First-principles data

With r2SCAN, we obtain for monoclinic ordered InP0.5As0.5 (space group #6) ((001) in-plane biaxial strain of +0.8%) a distance from P to its farthest first-shell neighbor of 2.588 Å and a strain component in the direction normal to (001) of -0.461 %.